Calculated properties

A (110)-oriented surface of GeRu5Ti4 (P4/mmm) (8.6 Å film) was studied in r²SCAN, where its mean distance to the nearest neighbour equals 2.556 Å, its distance between the film's outermost nuclei equals 7.068 Å and its shortest distance between two atoms equals 2.468 Å.
A (110) film of CaLa (about 10 Å thick ({100} on the underlying cubic axes), with Ba for the outermost Ca) was studied in PBEsol, where its mean distance to the nearest neighbour equals 3.516 Å, its height between the outermost atoms equals 9.322 Å and its distance from a replaced site to the nearest atom of the rest of the film equals 3.816 Å.
A (110)-oriented surface of C2N3Zr5 (I4/mmm) (9.2 Å film) was studied in r²SCAN, where its mean distance to the nearest neighbour equals 2.210 Å, its distance between the film's outermost nuclei equals 7.087 Å and its shortest distance between two atoms equals 2.062 Å.
A (010)-oriented surface of GaO4Ta (Pnc2) (11.6 Å film) was studied in HSE06, where its mean distance to the nearest neighbour equals 1.897 Å, its distance between the film's outermost nuclei equals 11.36 Å and its shortest distance between two atoms equals 1.801 Å.
Within PBEsol, a (001)-oriented surface of Bi2CaIn3 (C2/c) (17.9 Å film) is found to have a mean distance to the nearest neighbour of 3.102 Å, a distance between the film's outermost nuclei of 16.08 Å and a shortest distance between two atoms of 2.953 Å.
Within PBEsol, a thin film exposing the (001) face of Ni3Rh2 (about 13 Å thick ({110} on the underlying cubic axes), with Cu for the outermost Ni) is found to have a mean distance to the nearest neighbour of 2.521 Å, a height between the outermost atoms of 11.55 Å and a distance from a replaced site to the nearest atom of the rest of the film of 2.519 Å.
Within PBEsol, a thin film exposing the (100) face of AgMgSr (about 9 Å thick (on the ordered crystal's own axes), with Cd for the outermost Ag) is found to have a mean distance to the nearest neighbour of 3.009 Å, a height between the outermost atoms of 6.783 Å and a distance from a replaced site to the nearest atom of the rest of the film of 2.904 Å.
A (11-20)-oriented surface of AuRbTe (P63/mmc) (9.4 Å film) was studied in r²SCAN, where its mean distance to the nearest neighbour equals 2.891 Å, its distance between the film's outermost nuclei equals 7.642 Å and its shortest distance between two atoms equals 2.584 Å.
Within r²SCAN, a (010)-oriented surface of S2Sc6Se3Si (C2/m) (11.2 Å film) is found to have a mean distance to the nearest neighbour of 2.608 Å, a distance between the film's outermost nuclei of 9.785 Å and a shortest distance between two atoms of 2.508 Å.
Within r²SCAN, a (100)-oriented surface of BaSiTe3 (P-1) (22.6 Å film) is found to have a mean distance to the nearest neighbour of 2.704 Å, a distance between the film's outermost nuclei of 20.68 Å and a shortest distance between two atoms of 2.464 Å.
A (10-10)-oriented surface of CuPt3Y2 (P63/mmc) (14.1 Å film) was studied in r²SCAN, where its mean distance to the nearest neighbour equals 2.723 Å, its distance between the film's outermost nuclei equals 12.76 Å and its shortest distance between two atoms equals 2.578 Å.
Within PBEsol, a (10-10)-oriented surface of As2GaIn2Sb (P-3m1) (10.2 Å film) is found to have a mean distance to the nearest neighbour of 2.658 Å, a distance between the film's outermost nuclei of 10.72 Å and a shortest distance between two atoms of 2.405 Å.